Calculated properties

Task: estimate the r²SCAN result for hexagonal holmium manganese gallium silicide (Ho3Mn3Ga2Si) (space group P-62m).
Answer: mean Bader charge on holmium atoms 1.45 e, mean Bader charge on manganese atoms 0.10 e, mean Bader charge on gallium atoms -1.57 e and mean Bader charge on silicon atoms -1.52 e

Task: estimate the r²SCAN result for Hf6RuIr5 (space group P2/m).
Answer: mean Bader charge on hafnium atoms 1.72 e, mean Bader charge on ruthenium atoms -1.23 e and mean Bader charge on iridium atoms -1.82 e

Task: estimate the r²SCAN result for orthorhombic HfNiPd intermetallic (space group Amm2).
Answer: mean Bader charge on hafnium atoms 1.65 e, mean Bader charge on nickel atoms -0.63 e and mean Bader charge on palladium atoms -1.02 e

Task: estimate the r²SCAN result for orthorhombic BaCoAl4 intermetallic (space group Pmma).
Answer: mean Bader charge on barium atoms 1.11 e, mean Bader charge on cobalt atoms -4.22 e and mean Bader charge on aluminum atoms 0.78 e

Q: What does r²SCAN give for orthorhombic Ca2Pd3Ga4 intermetallic (space group Fmmm)?
A: The mean Bader charge on calcium atoms is 1.38 e, the mean Bader charge on palladium atoms is -0.74 e and the mean Bader charge on gallium atoms is -0.14 e.

Task: estimate the r²SCAN+rVV10 result for monoclinic mercury vanadium telluride (HgV2Te4) (space group C2/m).
Answer: mean Bader charge on mercury atoms 0.15 e, mean Bader charge on vanadium atoms 1.12 e and mean Bader charge on tellurium atoms -0.60 e

Q: What does r²SCAN+rVV10 give for trigonal KCsPH (space group P3m1)?
A: The mean Bader charge on cesium atoms is 0.70 e, the mean Bader charge on potassium atoms is 0.75 e, the mean Bader charge on phosphorus atoms is -0.86 e and the mean Bader charge on hydrogen atoms is -0.59 e.

Q: What does r²SCAN+rVV10 give for rhombohedral sodium promethium hafnium sulfide (Na3Pm3HfS8) (space group R-3m)?
A: The mean Bader charge on sodium atoms is 0.86 e, the mean Bader charge on promethium atoms is 1.95 e, the mean Bader charge on hafnium atoms is 2.28 e and the mean Bader charge on sulfur atoms is -1.34 e.

Task: estimate the r²SCAN result for ZrMnAs (space group I4/mmm).
Answer: mean Bader charge on zirconium atoms 1.39 e, mean Bader charge on manganese atoms 0.28 e and mean Bader charge on arsenic atoms -1.67 e

Task: estimate the r²SCAN+U result for cubic MnBa2PoO6 (space group Fm-3m).
Answer: mean Bader charge on barium atoms 1.58 e, mean Bader charge on manganese atoms 1.97 e, mean Bader charge on polonium atoms 2.46 e and mean Bader charge on oxygen atoms -1.27 e

Q: What does r²SCAN give for InCr2S4 (space group Fd-3m)?
A: The mean Bader charge on indium atoms is 1.25 e, the mean Bader charge on chromium atoms is 1.36 e and the mean Bader charge on sulfur atoms is -0.99 e.

Task: estimate the r²SCAN result for tetragonal Y2In9Sn intermetallic (space group P4/mmm).
Answer: mean Bader charge on yttrium atoms 1.48 e, mean Bader charge on indium atoms -0.32 e and mean Bader charge on tin atoms -0.06 e